Computed values

- α-cristobalite SiO2(101) surface with 4.9 single silanol groups per nm², band of the symmetric O-C stretch of CH bonded to two O (mixed with the bend of CH bonded to two O; one mode per cell) at the reacting site after the step O-HfCl3* + HCOOH → O-HfCl2(O2CH)* + HCl (earlier: HfCl4 binds at O-H and loses Cl as HCl), cell covering 1.6 square nanometres: r2SCAN+rVV10 (remark: not checked against measurements; the product may have lower forms) infrared intensity (per cell, field normal to the surface) 13 km/mol
- OH-terminated amorphous InGaZnO4 (6.9 OH nm⁻²), band of the Zn-C stretch of CH2 bonded to C and Zn (mixed with the Ga-O stretch of O bonded to Ga, In and Zn; one mode per cell) at the reacting site before the step O-H* + O-ZnEt* → (O)2Zn* + C2H6 (earlier: ZnEt2 binds at O-H and loses Et as C2H6), cell covering 1.2 square nanometres: GGA-PBEsol (remark: not checked against measurements; one small patch, and a learned potential made the glass) infrared intensity (per cell, field normal to the surface) 4.1 km/mol
- clean Si(001)-2×1, band of the bend of SiH bonded to B, two Si and Sn (2 modes per cell) at the reacting site after the step BH3(g) → BH2* + H* (at the two atoms of one dimer (bare Si and bare Sn)), 2.4 nm² cell: r2SCAN+rVV10 (remark: not checked against measurements; the product may have lower forms) infrared intensity (per cell, field normal to the surface) 0.9 km/mol
- hydroxylated α-Al2O3(0001) slab bearing 15.3 bridging OH per square nanometer of surface, band of the torsion of CH3 bonded to Al (one mode per cell) at the reacting site after the step O-SiMe3* + Al2Me6 → O-Al2Me5* + SiMe4 (earlier: SiMe3(NMe2) binds at O-H and loses NMe2 as HNMe2), cell covering 1.4 square nanometres: GGA-PBEsol (remark: not checked against measurements; the product may have lower forms; less sure, as it couples to atoms that were held) infrared intensity (per cell, field normal to the surface) 4.6 km/mol
- Ru(0001) with no preadsorbed species, band of the skeletal bend at CH bonded to two C and Ru (mixed with the bend of CH bonded to two C and Ru; skeletal bend at Ru bonded to two C and 9 Ru; the higher in wavenumber of 2 such; one mode per cell) at the reacting site after the step C5H5* → C5H4* + H* (earlier: Cp is adsorbed alone), cell covering 1.0 square nanometres: GGA-PBEsol (remark: not checked against measurements; the product may have lower forms) infrared intensity (per cell, field normal to the surface) 0.0 km/mol
- Mo(110) with no preadsorbed species, band of the umbrella of CH3 bonded to N (mixed with the antisymmetric deformation of CH3 bonded to Mo and Si; 2 modes per cell) at the reacting site after the step SiMe3(NMe2) → SiMe3* + NMe2*, cell covering 1.1 square nanometres: r2SCAN+rVV10 (remark: not checked against measurements; the product may have lower forms) infrared intensity (per cell, field normal to the surface) 0.3 km/mol
- β-Si3N4(0001) with 6.0 NH2 and 6.0 NH per nm², band of the Si-N stretch of NH2 bonded to Si (mixed with the motion of the slab's own bonds; 5 modes per cell) at the reacting site before the step Ru(dmbd)(CO)3 → Ru(dmbd)(CO)2* + CO (dmbd = 2,3-dimethylbutadiene), 1.5 nm² cell: rev-vdW-DF2 (remark: not checked against measurements) infrared intensity (per cell, field normal to the surface) 99 km/mol
- pristine TiN(100), band of the Mo-O stretch of O bonded to Mo and Ti (the higher in wavenumber of 2 such; one mode per cell) at the reacting site after the step MoO2Cl2 → MoO2Cl* + Cl*, cell covering 1.2 square nanometres: r2SCAN+rVV10 (remark: not checked against measurements; the product may have lower forms) infrared intensity (per cell, field normal to the surface) 13 km/mol
- hydroxylated monoclinic ZrO2(-111), with 4.5 bridging OH per nm², band of the O-H stretch of hydrogen-bonded OH bonded to two Zr (one mode per cell) at the reacting site before the step O-H* + O-HfCl3* → (O)2HfCl2* + HCl (earlier: HfCl4 binds at O-H and loses Cl as HCl), 1.3 nm² cell: r2SCAN+rVV10 (remark: not checked against measurements) infrared intensity (per cell, field normal to the surface) 52 km/mol
- (10-10) surface of GaN with one NH2 group bonded to each outermost gallium and one hydrogen atom to each outermost nitrogen, band of the antisymmetric Hf-Cl stretch of Cl bonded to Hf (mixed with the skeletal bend at Ga bonded to four N; one mode per cell) at the reacting site after the step N-H* + HfCl4 → N-HfCl3* + HCl, cell covering 1.0 square nanometres: GGA-PBEsol (remark: not checked against measurements; the product may have lower forms; less sure, as it couples to atoms that were held) infrared intensity (per cell, field normal to the surface) 0.0 km/mol
- Rh(111) with no preadsorbed species, band of the symmetric Rh-C stretch of CH bonded to two C and Rh (mixed with the skeletal bend at CH bonded to two C and Rh; 2 modes per cell) at the reacting site before the step C5H5* + H* → CpH (earlier: CpH dissociates at a bond to H), cell covering 1.0 square nanometres: r2SCAN+rVV10 (remark: not checked against measurements) infrared intensity (per cell, field normal to the surface) 1.0 km/mol
- OH-covered monoclinic HfO2(-111) (2.3 terminal OH nm⁻², 2.3 bridging OH nm⁻²), band of the umbrella of CH3 bonded to Al (one mode per cell) at the reacting site after the step O-H* + AlMe3 → O-AlMe2* + CH4, cell covering 1.3 square nanometres: rev-vdW-DF2 (remark: not checked against measurements; the product may have lower forms) infrared intensity (per cell, field normal to the surface) 13 km/mol